Simulation summary

Q: What does ωB97M-V//ωB97X-D3(BJ) give for the gas-phase ion-pair formation e⁻ + ZnEt(iBu) → Zn(iBu)⁺ + C2H5⁻ + e⁻ (remark: not checked against measurements)?
A: The thermochemical reaction threshold ΔE(0 K) is 9.83 eV.